With HSE06, we obtain for C on O's site next to Ti on Hf's site in monoclinic HfO2 [P21/c] a binding energy (C_O[+4] + Ti_Hf[0] → (C_O–Ti_Hf)[+4], positive = bound) of 0.77 eV, a binding energy (C_O[+2] + Ti_Hf[0] → (C_O–Ti_Hf)[+2], positive = bound) of 1.74 eV and a binding energy (C_O[-2] + Ti_Hf[0] → (C_O–Ti_Hf)[-2], positive = bound) of 0.70 eV.